| Crystal | Symmetry | Functional | Result |
|---|---|---|---|
| tetragonal CoK5O2Te | P4/mmm | r²SCAN+rVV10 | D_calc 2.71 g cm⁻³ |
| triclinic C9H10N2S2 | P-1 | r²SCAN+rVV10 | average electron effective mass 3.20 m_0 |
| cubic Bi2NaSb3O11 | Pn-3 | r²SCAN | shear modulus μ 59.9 GPa; Young's modulus E 155 GPa; Poisson ratio 0.29; D_calc 7.55 g cm⁻³; incompressibility K 125 GPa; universal anisotropy 0.67 |
| monoclinic Fe3Te4O12 | P21/c | r²SCAN | ΘCW -264 K |
| triclinic Ti2Mn3LiO10 | P1 | r²SCAN+U | energy above the hull (EAH) 78 meV per atom; D_calc 3.98 g cm⁻³ |
| rhombohedral VSnS2 | R-3m | r²SCAN | colour parameter L* 71; a* value 2; CIELAB yellow-blue coordinate b* 5; CIELAB chroma C* 5 |
| Hf3NiPt2GaAl2 | Amm2 | r²SCAN | elastic constant C44 87.6 GPa; elastic constant C55 109 GPa; elastic constant C66 111 GPa |
| Ba3Sn2VO9 | C2/m | r²SCAN+U shifted to the HSE06 gap | principal refractive index at 589 nm (18° from b) 2.08; refractive index n for 589 nm light polarised at 38° to the c axis 2.08; refractive index for 589 nm light polarised at an angle of 35° to the a-axis 2.16 |
| rhombohedral GaInPdBa | R3m | r²SCAN | Ba 5d contribution to N(EF) in states per eV per Ba atom 0.88; Pd 4d contribution to N(EF) in states per eV per Pd atom 0.36; In 5s contribution to N(EF) in states per eV per In atom 0.035; In 5p contribution to N(EF) in states per eV per In atom 0.65; Ga 4s contribution to N(EF) in states per eV per Ga atom 0.087; Ga 4p contribution to N(EF) in states per eV per Ga atom 0.85 |
| orthorhombic PdZr5 | Cmmm | r²SCAN | 4d orbital population per Zr atom (occupied states) 3.1; normalized first moment of the occupied Zr 4d projected density of states about EF -1.48 eV; 4d orbital population per Pd atom (occupied states) 9.2; normalized first moment of the occupied Pd 4d projected density of states about EF -3.87 eV |
| Zr10In3Sb3 | P-62m | r²SCAN | average interband ε₂ between 800 and 2500 nm 30 |
| orthorhombic Pt3NaO6 | Cmmm | r²SCAN | formation energy per atom -0.9 eV per atom |
| Ca2IrC2 | P-3m1 | r²SCAN | interband contribution to ε2 at 3 eV 6.0; interband contribution to ε2 at 5 eV 5.3 |
| monoclinic PtAgTe4 | P2/m | r²SCAN+rVV10 | abs. cross section per particle volume (small sphere in water, 400–700 nm) 16 μm²/μm³; abs. cross section per particle volume (small sphere in water, 700–1350 nm) 3.3 μm²/μm³ |
| monoclinic MnBF5 | C2/c | r²SCAN+U | electric field gradient Vzz at Mn -9.71 ×10²¹ V/m²; EFG asymmetry (Mn) 0.11; unsigned quadrupole coupling constant (QCC) of Mn 77.5 MHz; max. NQR freq. (Mn) 23.2 MHz; electric field gradient Vzz at B -0.103 ×10²¹ V/m²; EFG asymmetry (B) 0.79 |
| Nd2Ti2O5S2 | I4/mmm | r²SCAN | ⟨q_Bader⟩(Nd) 2.06 e; ⟨q_Bader⟩(Ti) 2.32 e; ⟨q_Bader⟩(O) -1.24 e; ⟨q_Bader⟩(S) -1.29 e |
| tetragonal SnLaSe | P4/nmm | r²SCAN+rVV10 | abs. cross section per particle volume (small sphere in water, 400–700 nm) 21 μm²/μm³; abs. cross section per particle volume (small sphere in water, 700–1350 nm) 6.6 μm²/μm³ |
| MgCu5Au7 | Imm2 | r²SCAN | plasma frequency 6.16 eV; root-mean-square Fermi velocity 9.00 ×10⁵ m/s; interconnect figure of merit ρλ 12.7 ×10⁻¹⁶ Ω m²; smallest principal plasma frequency 6.09 eV; highest plasma frequency ωp in any direction 6.28 eV; best-axis ρλ 12.3 ×10⁻¹⁶ Ω m² |
| Ce2O2Te | I4/mmm | r²SCAN | rate of change of the band gap with pressure -55.2 meV/GPa; calculated volume deformation potential of the band gap aV 3.83 eV; calculated volume deformation potential of the minimum direct band gap 2.80 eV; log-log slope of magnetic moment versus volume 0.09; incompressibility K 69.4 GPa |
| monoclinic Ti8Pb8O23 | Pm | r²SCAN+U | formation energy per atom -2.5 eV per atom |
| Fe4Co | I4/m | r²SCAN | K0 186 GPa |
| K2Ca(TeO3)2 | R-3m | r²SCAN | 3p orbital population per K atom (occupied states) 6.0; occupied K 3p band centre relative to the VBM -11.92 eV; 5s orbital population per Te atom (occupied states) 1.2; occupied Te 5s band centre relative to the VBM -7.82 eV; 5p orbital population per Te atom (occupied states) 2.0; occupied Te 5p band centre relative to the VBM -3.76 eV |
| tetragonal AgFe4Zr5 | P4/mmm | r²SCAN | formation energy per atom 0.0 eV per atom |
| tetragonal CuPdScSi2 | I-4m2 | r²SCAN | ρλ along the worst axis 16.3 ×10⁻¹⁶ Ω m² |